Relaxed structures from a DFT study of a neutral N atom on Si's site in Br-covered Si(001)-2×1

They can include metastable forms and reference structures, such as a clean host or a free molecule. Learned potentials proposed many of the starting structures, and made any amorphous part.

A slab (Br16H32NSi223, net moment 1 μB), relaxed in r2SCAN+rVV10 with the first 64 atoms held:
272
Lattice="15.3748 0 0 0 15.3748 0 0 0 32.5" pbc="T T F"
H 1.133 1.922 6
H 2.711 1.922 6
H 4.977 1.922 6
H 6.554 1.922 6
H 8.82 1.922 6
H 10.398 1.922 6
H 12.664 1.922 6
H 14.242 1.922 6
H 1.133 5.766 6
H 2.711 5.766 6
H 4.977 5.766 6
H 6.554 5.766 6
H 8.82 5.766 6
H 10.398 5.766 6
H 12.664 5.766 6
H 14.242 5.766 6
H 1.133 9.609 6
H 2.711 9.609 6
H 4.977 9.609 6
H 6.554 9.609 6
H 8.82 9.609 6
H 10.398 9.609 6
H 12.664 9.609 6
H 14.242 9.609 6
H 1.133 13.453 6
H 2.711 13.453 6
H 4.977 13.453 6
H 6.554 13.453 6
H 8.82 13.453 6
H 10.398 13.453 6
H 12.664 13.453 6
H 14.242 13.453 6
Si 0 1.922 6.968
Si 3.844 1.922 6.968
Si 7.687 1.922 6.968
Si 11.531 1.922 6.968
Si 0 5.766 6.968
Si 3.844 5.766 6.968
Si 7.687 5.766 6.968
Si 11.531 5.766 6.968
Si 0 9.609 6.968
Si 3.844 9.609 6.968
Si 7.687 9.609 6.968
Si 11.531 9.609 6.968
Si 0 13.453 6.968
Si 3.844 13.453 6.968
Si 7.687 13.453 6.968
Si 11.531 13.453 6.968
Si 0 0 8.327
Si 3.844 0 8.327
Si 7.687 0 8.327
Si 11.531 0 8.327
Si 0 3.844 8.327
Si 3.844 3.844 8.327
Si 7.687 3.844 8.327
Si 11.531 3.844 8.327
Si 0 7.687 8.327
Si 3.844 7.687 8.327
Si 7.687 7.687 8.327
Si 11.531 7.687 8.327
Si 0 11.531 8.327
Si 3.844 11.531 8.327
Si 7.687 11.531 8.327
Si 11.531 11.531 8.327
Si 1.922 -0.001 9.681
Si 5.766 -0.001 9.688
Si 9.609 -0.001 9.681
Si 1.922 3.843 9.68
Si 5.766 3.843 9.687
Si 9.609 3.844 9.68
Si 13.453 3.843 9.688
Si 1.922 7.688 9.68
Si 5.766 7.688 9.687
Si 9.609 7.688 9.68
Si 13.453 7.688 9.688
Si 1.922 11.532 9.681
Si 5.766 11.532 9.688
Si 9.609 11.532 9.681
Si 13.453 11.534 9.69
Si 13.453 15.371 9.69
Si 1.922 1.921 11.035
Si 5.766 1.921 11.047
Si 9.609 1.921 11.035
Si 13.453 1.92 11.048
Si 1.921 5.766 11.035
Si 5.766 5.766 11.046
Si 9.61 5.766 11.035
Si 13.453 5.766 11.049
Si 1.922 9.61 11.035
Si 5.766 9.61 11.047
Si 9.609 9.61 11.035
Si 13.453 9.611 11.048
Si 1.922 13.453 11.039
Si 9.609 13.453 11.039
Si 5.766 13.453 11.051
Si 13.453 13.453 11.061
Si 0.008 1.92 12.399
Si 3.836 1.922 12.399
Si 7.695 1.921 12.399
Si 11.523 1.92 12.399
Si 0.008 5.765 12.4
Si 3.836 5.766 12.398
Si 7.695 5.765 12.398
Si 11.523 5.766 12.401
Si 0.008 9.611 12.399
Si 3.837 9.61 12.398
Si 7.695 9.609 12.399
Si 11.524 9.611 12.399
Si 0.013 13.453 12.412
Si 3.836 13.453 12.405
Si 7.695 13.453 12.405
Si 11.517 13.453 12.412
Si 0.017 0.005 13.768
Si 3.833 0.003 13.761
Si 7.699 0.003 13.761
Si 11.513 0.006 13.768
Si 0.011 3.841 13.757
Si 3.833 3.844 13.756
Si 7.698 3.843 13.756
Si 11.52 3.842 13.757
Si 0.011 7.689 13.757
Si 3.833 7.688 13.756
Si 7.698 7.687 13.756
Si 11.52 7.69 13.757
Si 0.018 11.525 13.768
Si 3.833 11.528 13.761
Si 7.699 11.528 13.761
Si 11.514 11.526 13.768
Si 5.766 0.005 15.095
Si 13.453 0.001 15.094
Si 1.923 3.842 15.137
Si 5.766 3.845 15.09
Si 9.609 3.842 15.137
Si 13.453 3.842 15.091
Si 1.923 7.689 15.137
Si 5.766 7.687 15.09
Si 9.609 7.689 15.137
Si 13.453 7.69 15.091
Si 5.766 11.526 15.095
Si 13.453 11.53 15.094
Si 1.931 0.011 15.155
Si 9.6 0.011 15.155
Si 1.931 11.521 15.155
Si 9.601 11.521 15.155
Si 5.766 1.928 16.447
Si 13.453 1.921 16.442
Si 5.766 5.766 16.438
Si 13.453 5.766 16.435
Si 5.766 9.603 16.447
Si 13.453 9.61 16.442
Si 5.766 13.453 16.434
Si 13.453 13.453 16.442
Si 1.939 1.938 16.53
Si 9.592 1.939 16.53
Si 1.918 5.766 16.496
Si 9.613 5.766 16.496
Si 1.939 9.593 16.529
Si 9.592 9.593 16.53
Si 1.921 13.453 16.509
Si 9.61 13.453 16.51
Si 11.563 1.922 17.832
Si 15.343 1.921 17.832
Si 3.87 5.766 17.818
Si 7.661 5.765 17.818
Si 11.566 5.765 17.823
Si 15.341 5.766 17.823
Si 11.563 9.61 17.832
Si 15.343 9.61 17.832
Si 3.881 13.453 17.824
Si 7.651 13.453 17.824
Si 11.568 13.453 17.836
Si 15.338 13.453 17.835
Si 3.905 1.951 17.867
Si 7.626 1.951 17.868
Si 3.905 9.58 17.867
Si 7.626 9.579 17.867
Si 3.896 0.002 19.181
Si 7.637 0.001 19.181
Si 11.582 0.001 19.194
Si 15.325 0.001 19.193
Si 11.58 3.846 19.182
Si 15.326 3.845 19.181
Si 3.932 3.896 19.233
Si 7.598 3.896 19.234
Si 3.932 7.636 19.233
Si 7.599 7.635 19.234
Si 11.58 7.686 19.182
Si 15.326 7.686 19.181
Si 3.895 11.53 19.181
Si 7.636 11.529 19.181
Si 11.582 11.53 19.194
Si 15.324 11.53 19.194
Si 1.929 3.845 20.425
Si 9.602 3.845 20.425
Si 1.929 7.687 20.425
Si 9.602 7.686 20.425
Si 1.926 11.537 20.44
Si 9.605 11.537 20.44
Si 1.927 15.369 20.44
Si 9.605 15.369 20.44
Si 5.766 0.038 20.625
Si 13.453 3.846 20.634
Si 13.453 7.685 20.633
Si 5.766 11.493 20.624
Si 13.453 0.009 20.655
Si 13.453 11.522 20.655
Si 5.764 4.099 20.769
Si 5.765 7.432 20.768
Si 2.014 5.766 21.734
Si 9.519 5.765 21.735
Si 1.937 1.92 21.751
Si 9.595 1.92 21.752
Si 1.937 9.611 21.751
Si 9.595 9.611 21.752
Si 1.927 13.453 21.776
Si 9.605 13.453 21.776
N 5.762 5.765 21.91
Si 13.454 1.942 22.048
Si 5.767 2.011 21.997
Si 13.454 5.766 22.02
Si 5.766 9.52 21.997
Si 13.453 9.589 22.048
Si 5.766 13.453 22.021
Si 13.453 13.453 22.04
Si 4.027 5.766 23.017
Si 7.509 5.765 23.022
Si 3.769 1.911 23.234
Si 7.764 1.912 23.235
Si 0.154 5.766 23.209
Si 11.379 5.766 23.21
Si 3.768 9.62 23.234
Si 7.763 9.62 23.235
Si 0.131 1.939 23.259
Si 11.403 1.939 23.259
Si 0.13 9.592 23.259
Si 11.402 9.592 23.259
Si 0.104 13.453 23.271
Si 3.753 13.453 23.267
Si 7.779 13.453 23.267
Si 11.427 13.453 23.271
Si 3.27 3.912 24.335
Si 8.266 3.912 24.338
Si 3.27 7.619 24.335
Si 8.264 7.619 24.338
Si 0.829 3.88 24.413
Si 10.707 3.879 24.413
Si 0.828 7.651 24.413
Si 10.705 7.652 24.414
Si 0.729 0.01 24.47
Si 3.142 0.007 24.472
Si 8.391 0.007 24.472
Si 10.803 0.01 24.47
Si 0.729 11.521 24.47
Si 3.141 11.524 24.472
Si 8.39 11.524 24.472
Si 10.802 11.521 24.471
Br 3.948 3.896 26.45
Br 0.122 3.863 26.52
Br 7.59 3.893 26.454
Br 11.419 3.863 26.52
Br 3.948 7.637 26.45
Br 7.588 7.635 26.453
Br 0.121 7.668 26.52
Br 11.415 7.669 26.52
Br 3.871 0.021 26.568
Br 7.661 0.019 26.569
Br 11.543 0.012 26.564
Br 15.364 0.011 26.565
Br 3.87 11.511 26.569
Br 7.66 11.51 26.568
Br 11.541 11.52 26.565
Br 15.363 11.519 26.564

A slab (Br16H32NSi223, net moment 1 μB), relaxed in r2SCAN+rVV10 with the first 64 atoms held:
272
Lattice="15.3748 0 0 0 15.3748 0 0 0 32.5" pbc="T T F"
H 1.133 1.922 6
H 2.711 1.922 6
H 4.977 1.922 6
H 6.554 1.922 6
H 8.82 1.922 6
H 10.398 1.922 6
H 12.664 1.922 6
H 14.242 1.922 6
H 1.133 5.766 6
H 2.711 5.766 6
H 4.977 5.766 6
H 6.554 5.766 6
H 8.82 5.766 6
H 10.398 5.766 6
H 12.664 5.766 6
H 14.242 5.766 6
H 1.133 9.609 6
H 2.711 9.609 6
H 4.977 9.609 6
H 6.554 9.609 6
H 8.82 9.609 6
H 10.398 9.609 6
H 12.664 9.609 6
H 14.242 9.609 6
H 1.133 13.453 6
H 2.711 13.453 6
H 4.977 13.453 6
H 6.554 13.453 6
H 8.82 13.453 6
H 10.398 13.453 6
H 12.664 13.453 6
H 14.242 13.453 6
Si 0 1.922 6.968
Si 3.844 1.922 6.968
Si 7.687 1.922 6.968
Si 11.531 1.922 6.968
Si 0 5.766 6.968
Si 3.844 5.766 6.968
Si 7.687 5.766 6.968
Si 11.531 5.766 6.968
Si 0 9.609 6.968
Si 3.844 9.609 6.968
Si 7.687 9.609 6.968
Si 11.531 9.609 6.968
Si 0 13.453 6.968
Si 3.844 13.453 6.968
Si 7.687 13.453 6.968
Si 11.531 13.453 6.968
Si 0 0 8.327
Si 3.844 0 8.327
Si 7.687 0 8.327
Si 11.531 0 8.327
Si 0 3.844 8.327
Si 3.844 3.844 8.327
Si 7.687 3.844 8.327
Si 11.531 3.844 8.327
Si 0 7.687 8.327
Si 3.844 7.687 8.327
Si 7.687 7.687 8.327
Si 11.531 7.687 8.327
Si 0 11.531 8.327
Si 3.844 11.531 8.327
Si 7.687 11.531 8.327
Si 11.531 11.531 8.327
Si 5.767 -0.001 9.688
Si 9.609 -0.001 9.68
Si 1.922 3.843 9.681
Si 5.766 3.843 9.687
Si 9.609 3.843 9.68
Si 13.452 3.842 9.688
Si 1.922 7.688 9.681
Si 5.766 7.688 9.687
Si 9.609 7.688 9.68
Si 13.453 7.689 9.688
Si 1.922 11.533 9.682
Si 5.767 11.532 9.688
Si 9.609 11.532 9.68
Si 13.452 11.535 9.689
Si 1.922 15.373 9.682
Si 13.451 15.371 9.689
Si 1.923 1.92 11.037
Si 5.769 1.92 11.047
Si 9.609 1.921 11.033
Si 13.452 1.918 11.047
Si 1.922 5.766 11.036
Si 5.767 5.766 11.046
Si 9.609 5.766 11.034
Si 13.451 5.766 11.047
Si 1.923 9.611 11.037
Si 5.769 9.611 11.047
Si 9.609 9.61 11.033
Si 13.452 9.613 11.047
Si 1.923 13.453 11.042
Si 9.607 13.453 11.036
Si 5.769 13.453 11.052
Si 13.445 13.453 11.06
Si 0.005 1.916 12.399
Si 3.841 1.92 12.398
Si 7.698 1.92 12.401
Si 11.522 1.919 12.398
Si 0.005 5.765 12.398
Si 3.839 5.766 12.398
Si 7.696 5.765 12.399
Si 11.521 5.766 12.4
Si 0.005 9.614 12.399
Si 3.841 9.611 12.398
Si 7.698 9.61 12.401
Si 11.522 9.612 12.398
Si 0.005 13.453 12.406
Si 3.843 13.453 12.406
Si 7.698 13.453 12.407
Si 11.509 13.453 12.414
Si 0.01 -0.001 13.767
Si 3.843 0.003 13.764
Si 7.705 0.002 13.766
Si 11.505 0.007 13.769
Si 0.005 3.839 13.752
Si 3.837 3.843 13.754
Si 7.702 3.843 13.757
Si 11.517 3.84 13.754
Si 0.005 7.691 13.752
Si 3.837 7.689 13.754
Si 7.702 7.688 13.757
Si 11.517 7.692 13.754
Si 0.01 11.532 13.767
Si 3.843 11.529 13.764
Si 7.705 11.529 13.766
Si 11.505 11.525 13.769
Si 1.932 -0.001 15.141
Si 5.778 0.004 15.104
Si 1.919 3.838 15.123
Si 5.77 3.844 15.091
Si 9.611 3.841 15.141
Si 13.447 3.841 15.09
Si 1.919 7.693 15.123
Si 5.77 7.687 15.091
Si 9.611 7.69 15.141
Si 13.447 7.69 15.09
Si 1.932 11.532 15.141
Si 5.778 11.527 15.104
Si 13.442 11.533 15.094
Si 13.442 15.373 15.094
Si 9.6 0.016 15.171
Si 9.6 11.515 15.171
Si 13.434 1.919 16.44
Si 5.769 5.766 16.437
Si 13.441 5.766 16.435
Si 13.434 9.612 16.44
Si 5.789 13.453 16.447
Si 13.45 13.453 16.445
Si 1.925 1.924 16.502
Si 5.777 1.931 16.453
Si 9.586 1.948 16.55
Si 1.908 5.766 16.472
Si 9.622 5.766 16.497
Si 1.926 9.607 16.502
Si 5.777 9.601 16.453
Si 9.586 9.583 16.55
Si 1.948 13.453 16.512
Si 9.624 13.453 16.521
Si 3.886 1.923 17.829
Si 15.333 1.908 17.808
Si 3.856 5.766 17.79
Si 7.673 5.766 17.815
Si 11.563 5.765 17.841
Si 15.335 5.766 17.807
Si 3.886 9.608 17.829
Si 15.333 9.623 17.808
Si 3.912 13.453 17.845
Si 7.674 13.453 17.844
Si 15.353 13.453 17.812
Si 11.557 1.933 17.854
Si 7.625 1.974 17.902
Si 7.625 9.557 17.902
Si 11.558 9.598 17.854
Si 11.576 13.453 17.859
Si 15.298 3.831 19.146
Si 15.298 7.7 19.146
Si 3.931 0.011 19.194
Si 7.667 0.01 19.197
Si 11.597 0.011 19.215
Si 3.881 3.861 19.162
Si 11.559 3.856 19.217
Si 3.881 7.67 19.162
Si 11.559 7.675 19.217
Si 3.931 11.521 19.194
Si 7.667 11.521 19.197
Si 11.597 11.52 19.215
Si 15.346 11.54 19.172
Si 15.346 15.366 19.172
Si 7.59 3.935 19.274
Si 7.59 7.596 19.274
Si 1.893 3.828 20.377
Si 1.893 7.703 20.377
Si 1.945 11.545 20.423
Si 1.945 15.361 20.423
Si 9.627 0.014 20.477
Si 9.592 3.871 20.498
Si 9.592 7.66 20.498
Si 9.627 11.517 20.477
Si 13.493 0.003 20.648
Si 5.813 0.072 20.649
Si 13.462 3.847 20.638
Si 13.462 7.684 20.638
Si 5.813 11.459 20.649
Si 13.494 11.528 20.648
Si 5.658 4.163 20.71
Si 5.658 7.368 20.71
N 5.326 5.766 21.547
Si 1.958 1.915 21.719
Si 1.899 5.766 21.656
Si 1.958 9.616 21.718
Si 9.635 1.941 21.811
Si 9.635 9.591 21.811
Si 1.955 13.453 21.771
Si 9.633 13.453 21.786
Si 9.617 5.766 21.865
Si 13.523 1.931 22.037
Si 5.832 2.082 22.02
Si 13.509 5.766 22.033
Si 5.832 9.449 22.02
Si 13.523 9.6 22.037
Si 5.796 13.453 22.023
Si 13.484 13.453 22.039
Si 3.96 5.766 22.764
Si 3.804 1.892 23.175
Si 0.174 5.766 23.248
Si 3.804 9.639 23.175
Si 11.498 1.911 23.259
Si 0.191 1.951 23.267
Si 7.829 1.977 23.331
Si 11.504 5.766 23.275
Si 0.191 9.58 23.266
Si 7.829 9.554 23.331
Si 11.499 9.621 23.259
Si 0.137 13.453 23.266
Si 3.784 13.453 23.267
Si 7.806 13.453 23.269
Si 11.46 13.453 23.277
Si 7.95 5.766 23.531
Si 3.383 3.932 24.194
Si 3.383 7.599 24.194
Si 0.953 3.889 24.41
Si 0.953 7.642 24.41
Si 0.763 0.011 24.464
Si 3.173 0.016 24.461
Si 8.417 0.004 24.476
Si 10.837 0.004 24.48
Si 10.979 3.828 24.501
Si 10.98 7.704 24.501
Si 0.763 11.52 24.464
Si 3.173 11.515 24.461
Si 8.417 11.527 24.476
Si 10.837 11.527 24.48
Si 8.574 3.811 24.642
Si 8.574 7.721 24.643
Br 4.359 3.936 26.195
Br 4.359 7.597 26.195
Br 11.953 3.829 26.499
Br 11.954 7.703 26.498
Br 0.001 0.015 26.551
Br 11.544 0.008 26.585
Br 3.897 0.058 26.559
Br 0.474 3.846 26.58
Br 0.474 7.685 26.581
Br 0 11.515 26.551
Br 3.897 11.474 26.559
Br 11.544 11.523 26.586
Br 7.683 11.55 26.573
Br 7.684 15.354 26.573
Br 8.034 3.769 26.796
Br 8.035 7.761 26.796

A slab (Br16H32NSi223, net moment 1 μB), relaxed in r2SCAN+rVV10 with the first 64 atoms held:
272
Lattice="15.3748 0 0 0 15.3748 0 0 0 32.5" pbc="T T F"
H 1.133 1.922 6
H 2.711 1.922 6
H 4.977 1.922 6
H 6.554 1.922 6
H 8.82 1.922 6
H 10.398 1.922 6
H 12.664 1.922 6
H 14.242 1.922 6
H 1.133 5.766 6
H 2.711 5.766 6
H 4.977 5.766 6
H 6.554 5.766 6
H 8.82 5.766 6
H 10.398 5.766 6
H 12.664 5.766 6
H 14.242 5.766 6
H 1.133 9.609 6
H 2.711 9.609 6
H 4.977 9.609 6
H 6.554 9.609 6
H 8.82 9.609 6
H 10.398 9.609 6
H 12.664 9.609 6
H 14.242 9.609 6
H 1.133 13.453 6
H 2.711 13.453 6
H 4.977 13.453 6
H 6.554 13.453 6
H 8.82 13.453 6
H 10.398 13.453 6
H 12.664 13.453 6
H 14.242 13.453 6
Si 0 1.922 6.968
Si 3.844 1.922 6.968
Si 7.687 1.922 6.968
Si 11.531 1.922 6.968
Si 0 5.766 6.968
Si 3.844 5.766 6.968
Si 7.687 5.766 6.968
Si 11.531 5.766 6.968
Si 0 9.609 6.968
Si 3.844 9.609 6.968
Si 7.687 9.609 6.968
Si 11.531 9.609 6.968
Si 0 13.453 6.968
Si 3.844 13.453 6.968
Si 7.687 13.453 6.968
Si 11.531 13.453 6.968
Si 0 0 8.327
Si 3.844 0 8.327
Si 7.687 0 8.327
Si 11.531 0 8.327
Si 0 3.844 8.327
Si 3.844 3.844 8.327
Si 7.687 3.844 8.327
Si 11.531 3.844 8.327
Si 0 7.687 8.327
Si 3.844 7.687 8.327
Si 7.687 7.687 8.327
Si 11.531 7.687 8.327
Si 0 11.531 8.327
Si 3.844 11.531 8.327
Si 7.687 11.531 8.327
Si 11.531 11.531 8.327
Si 5.766 -0.001 9.687
Si 9.609 -0.001 9.682
Si 13.452 -0.001 9.687
Si 1.922 3.843 9.682
Si 5.766 3.844 9.686
Si 9.609 3.844 9.68
Si 13.452 3.844 9.686
Si 1.922 7.688 9.682
Si 5.766 7.687 9.686
Si 9.609 7.687 9.68
Si 13.452 7.687 9.686
Si 1.922 11.535 9.685
Si 5.766 11.532 9.687
Si 9.609 11.532 9.682
Si 13.452 11.532 9.687
Si 1.922 15.371 9.685
Si 1.922 1.92 11.036
Si 5.767 1.922 11.045
Si 9.609 1.922 11.035
Si 13.451 1.922 11.045
Si 1.922 5.766 11.038
Si 5.767 5.766 11.045
Si 9.609 5.766 11.035
Si 13.452 5.766 11.045
Si 1.922 9.611 11.036
Si 5.767 9.609 11.045
Si 9.609 9.609 11.035
Si 13.451 9.609 11.045
Si 5.768 13.453 11.049
Si 9.609 13.453 11.041
Si 13.45 13.453 11.049
Si 1.922 13.453 11.054
Si 0.004 1.921 12.397
Si 3.84 1.922 12.397
Si 7.695 1.922 12.399
Si 11.524 1.923 12.399
Si 0.003 5.765 12.399
Si 3.841 5.766 12.399
Si 7.694 5.765 12.399
Si 11.524 5.766 12.399
Si 0.004 9.609 12.397
Si 3.84 9.61 12.397
Si 7.695 9.608 12.399
Si 11.524 9.609 12.399
Si 3.849 13.453 12.413
Si 7.694 13.453 12.407
Si 11.525 13.453 12.407
Si 15.37 13.453 12.413
Si 3.846 0.009 13.766
Si 7.699 0.004 13.762
Si 11.52 0.005 13.762
Si 15.372 0.008 13.766
Si 0.006 3.841 13.755
Si 3.838 3.842 13.755
Si 7.698 3.844 13.757
Si 11.52 3.845 13.757
Si 0.006 7.689 13.755
Si 3.838 7.69 13.755
Si 7.698 7.686 13.757
Si 11.52 7.687 13.757
Si 3.846 11.523 13.766
Si 7.699 11.526 13.762
Si 11.52 11.527 13.762
Si 15.372 11.522 13.766
Si 1.922 0.001 15.125
Si 5.779 0.018 15.115
Si 9.609 0.005 15.142
Si 13.44 0.017 15.116
Si 1.922 3.841 15.125
Si 5.768 3.843 15.096
Si 9.609 3.846 15.137
Si 13.45 3.843 15.096
Si 1.922 7.69 15.125
Si 5.768 7.688 15.096
Si 9.609 7.685 15.137
Si 13.45 7.688 15.096
Si 1.922 11.53 15.125
Si 5.779 11.514 15.115
Si 9.609 11.526 15.142
Si 13.44 11.514 15.115
Si 5.763 5.766 16.439
Si 13.456 5.766 16.439
Si 5.768 13.453 16.44
Si 13.451 13.453 16.441
Si 1.922 1.919 16.489
Si 5.79 1.945 16.479
Si 9.609 1.929 16.511
Si 13.429 1.945 16.479
Si 1.922 5.766 16.484
Si 9.609 5.766 16.506
Si 1.922 9.612 16.489
Si 5.79 9.586 16.479
Si 9.609 9.602 16.511
Si 13.429 9.586 16.479
Si 1.922 13.453 16.486
Si 9.609 13.453 16.5
Si 3.869 1.921 17.824
Si 15.35 1.922 17.824
Si 3.867 5.765 17.816
Si 7.65 5.766 17.828
Si 11.569 5.765 17.828
Si 15.352 5.766 17.816
Si 3.869 9.609 17.824
Si 15.35 9.61 17.824
Si 3.87 13.453 17.816
Si 7.656 13.453 17.825
Si 11.562 13.453 17.825
Si 15.349 13.453 17.816
Si 7.694 1.959 17.882
Si 11.525 1.959 17.882
Si 7.694 9.572 17.882
Si 11.525 9.572 17.882
Si 7.643 0.001 19.185
Si 11.575 0 19.185
Si 3.873 3.844 19.171
Si 15.345 3.845 19.171
Si 3.873 7.686 19.171
Si 15.345 7.686 19.171
Si 3.883 11.535 19.176
Si 7.643 11.531 19.184
Si 11.575 11.53 19.185
Si 15.336 11.535 19.175
Si 3.883 15.37 19.175
Si 15.336 15.371 19.176
Si 7.69 3.906 19.257
Si 11.529 3.905 19.258
Si 7.689 7.626 19.258
Si 11.529 7.625 19.257
Si 1.922 -0.001 20.446
Si 9.609 0.018 20.436
Si 1.922 11.532 20.446
Si 9.609 11.514 20.436
Si 1.922 3.85 20.457
Si 1.922 7.681 20.457
Si 5.749 3.843 20.602
Si 13.469 3.842 20.602
Si 9.609 4.103 20.635
Si 9.61 7.429 20.635
Si 5.749 7.688 20.602
Si 13.47 7.688 20.602
Si 5.756 11.537 20.62
Si 13.462 11.537 20.62
Si 5.756 15.369 20.62
Si 13.462 15.368 20.62
Si 9.609 1.996 21.723
N 9.61 5.764 21.703
Si 9.609 9.536 21.722
Si 1.922 1.921 21.774
Si 1.922 5.766 21.797
Si 1.922 9.61 21.774
Si 1.922 13.453 21.774
Si 9.609 13.453 21.772
Si 5.748 1.92 21.995
Si 13.47 1.92 21.995
Si 5.833 5.765 21.958
Si 13.387 5.766 21.959
Si 5.748 9.611 21.995
Si 13.47 9.611 21.995
Si 5.764 13.453 22.022
Si 13.455 13.453 22.022
Si 8.041 5.765 22.915
Si 11.178 5.765 22.914
Si 7.779 1.894 23.19
Si 11.439 1.895 23.19
Si 7.78 9.636 23.19
Si 11.439 9.637 23.189
Si 0.097 1.923 23.263
Si 3.747 1.923 23.263
Si 0.041 5.765 23.268
Si 3.803 5.765 23.268
Si 0.097 9.608 23.263
Si 3.747 9.608 23.263
Si 0.097 13.453 23.263
Si 3.747 13.453 23.263
Si 7.783 13.453 23.262
Si 11.435 13.453 23.262
Si 8.428 3.852 24.256
Si 10.791 3.853 24.256
Si 8.429 7.678 24.255
Si 10.791 7.678 24.254
Si 8.405 0.009 24.448
Si 10.814 0.01 24.448
Si 8.405 11.521 24.448
Si 10.814 11.521 24.448
Si 0.715 0 24.473
Si 3.129 0 24.473
Si 0.71 3.853 24.469
Si 3.134 3.853 24.469
Si 0.71 7.678 24.47
Si 3.134 7.678 24.469
Si 0.715 11.531 24.473
Si 3.129 11.531 24.473
Br 7.584 3.974 26.304
Br 11.635 3.976 26.304
Br 7.586 7.554 26.304
Br 11.637 7.555 26.302
Br 7.669 0.053 26.544
Br 11.55 0.054 26.544
Br 7.669 11.476 26.544
Br 11.55 11.477 26.544
Br 0.015 3.833 26.58
Br 3.827 3.834 26.58
Br 0.018 7.698 26.581
Br 3.83 7.699 26.579
Br 3.861 11.535 26.569
Br 15.357 11.535 26.569
Br 3.862 15.371 26.569
Br 15.357 15.371 26.57
